the reaction Rh(cyclo[CH2CH2CHCHCH2CHCHCH])(EtCp)* → Rh(EtCp)* + cyclo[CH2CH2CHCHCH2CHCHCH]* on Rh(111)
functional: harmonic transition-state theory on optB88-vdW//rev-vdW-DF2
remark: the same calculation in rev-vdW-DF2 missed its lab check on barriers; DFT didn't follow the whole path
log₁₀ of the forward rate constant k$_f$ (s⁻¹) at 200 °C: 1.8
log₁₀ of the forward rate constant k$_f$ (s⁻¹) at 300 °C: 3.8
log₁₀ of the forward rate constant k$_f$ (s⁻¹) at 400 °C: 5.1
base-10 logarithm of the per-site reverse rate constant in s⁻¹ at 300 °C and unit coverages: 0.7

dissociation of adsorbed SiH$_2$Cl$_2$ into adsorbed SiH$_2$Cl and an adsorbed Cl atom on Ni-terminated δ-Ni$_2$Si(100) (axes b < a < c)
functional: harmonic transition-state theory on rev-vdW-DF2
remark: this method missed its lab check on barriers; it probably has a faster way to split
log₁₀ of the forward rate constant k$_f$ (s⁻¹) at 200 °C: 6.9
log₁₀ of the forward rate constant k$_f$ (s⁻¹) at 300 °C: 7.9
log₁₀ of the forward rate constant k$_f$ (s⁻¹) at 400 °C: 8.6
base-10 logarithm of the per-site reverse rate constant in s⁻¹ at 300 °C and unit coverages: 3.5
log10 of the fraction of gas-phase collisions with the surface that lead to reaction at 300 °C: 0.0

surface step Zn(C$_2$H$_5$)(acac)* → Zn(C$_2$H$_5$)* + acac* on the Ru(0001) surface, acac: acetylacetonate
functional: harmonic transition-state theory on rev-vdW-DF2
remark: this method missed its lab check on barriers
log₁₀ of the forward rate constant k$_f$ (s⁻¹) at 200 °C: 11.6
log₁₀ of the forward rate constant k$_f$ (s⁻¹) at 300 °C: 11.8
log₁₀ of the forward rate constant k$_f$ (s⁻¹) at 400 °C: 12.0
base-10 logarithm of the per-site reverse rate constant in s⁻¹ at 300 °C and unit coverages: 10.1
log10 of the fraction of gas-phase collisions with the surface that lead to reaction at 300 °C: 0.0

BH$_3$ + F → BH$_2$ + HF reaction with all species adsorbed on Ir(211)
functional: harmonic transition-state theory on optB88-vdW//rev-vdW-DF2
remark: the same calculation in rev-vdW-DF2 missed its lab check on barriers; an earlier saddle may be higher
log10 of the forward rate constant in s⁻¹ at 200 °C, per site at unit coverages: 7.3
log10 of the forward rate constant in s⁻¹ at 300 °C, per site at unit coverages: 8.4
log10 of the forward rate constant in s⁻¹ at 400 °C, per site at unit coverages: 9.2
base-10 logarithm of the per-site reverse rate constant in s⁻¹ at 300 °C and unit coverages: 8.2

the reaction SiH2F* → SiHF* + H* on Si-terminated C49-TiSi2(021) (axes a < c < b)
functional: harmonic transition-state theory on RPBE//rev-vdW-DF2
remark: the surface itself rearranges
log₁₀ of the forward rate constant k$_f$ (s⁻¹) at 200 °C: 7.6
log₁₀ of the forward rate constant k$_f$ (s⁻¹) at 300 °C: 8.5
log₁₀ of the forward rate constant k$_f$ (s⁻¹) at 400 °C: 9.1
base-10 logarithm of the per-site reverse rate constant in s⁻¹ at 300 °C and unit coverages: 6.5

decomposition of surface-bound CH$_3$C(CH$_2$)CH$_3$ to surface-bound CH$_3$C(CH)CH$_3$ and hydrogen adatom on Mo(110)
functional: harmonic transition-state theory on r2SCAN+rVV10//rev-vdW-DF2
remark: the same calculation in rev-vdW-DF2 missed its lab check on barriers
log₁₀ of the forward rate constant k$_f$ (s⁻¹) at 200 °C: 8.6
log₁₀ of the forward rate constant k$_f$ (s⁻¹) at 300 °C: 9.4
log₁₀ of the forward rate constant k$_f$ (s⁻¹) at 400 °C: 10.0
base-10 logarithm of the per-site reverse rate constant in s⁻¹ at 300 °C and unit coverages: 4.6
log10 of the fraction of gas-phase collisions with the surface that lead to reaction at 300 °C: 0.0

Mo(NH$_2$)F$_4$* → Mo(NH$_2$)F$_3$* + F* on the Mo/N-terminated β-Mo$_2$N(001) surface
functional: harmonic transition-state theory on r2SCAN+rVV10//rev-vdW-DF2
remark: the same calculation in rev-vdW-DF2 missed its lab check on barriers; may include the slab's own magnetism
log₁₀ of the forward rate constant k$_f$ (s⁻¹) at 200 °C: 3.5
log₁₀ of the forward rate constant k$_f$ (s⁻¹) at 300 °C: 5.3
log₁₀ of the forward rate constant k$_f$ (s⁻¹) at 400 °C: 6.5
base-10 logarithm of the per-site reverse rate constant in s⁻¹ at 300 °C and unit coverages: 2.5

the reaction CH3CH2CH2CH* → CH3CH2CH2C* + H* on Co/Si-terminated CoSi(100)
functional: harmonic transition-state theory on rev-vdW-DF2
remark: this method missed its lab check on barriers
log₁₀ of the forward rate constant k$_f$ (s⁻¹) at 200 °C: 7.2
log₁₀ of the forward rate constant k$_f$ (s⁻¹) at 300 °C: 8.2
log₁₀ of the forward rate constant k$_f$ (s⁻¹) at 400 °C: 9.0
base-10 logarithm of the per-site reverse rate constant in s⁻¹ at 300 °C and unit coverages: 9.6